## 4H-SiC, Sn replacing C (Sn_{C}), 4H polytype, hexagonal (h) C site, neutral, 1e20 defects/cm³
r2SCAN + T-matrix and Boltzmann transport results
remark: this method missed its lab check
average phonon-defect relaxation rate 1/τ at 2 THz, force-constant change only: 0.12 ns⁻¹
average phonon-defect relaxation rate 1/τ at 3 THz, force-constant change only: 0.64 ns⁻¹
average phonon-defect relaxation rate 1/τ at 4 THz, force-constant change only: 2.2 ns⁻¹
average phonon-defect relaxation rate 1/τ at 6 THz, force-constant change only: 19 ns⁻¹
average phonon-defect relaxation rate 1/τ at 8 THz, force-constant change only: 190 ns⁻¹
average phonon-defect relaxation rate 1/τ at 12 THz, force-constant change only: 100 ns⁻¹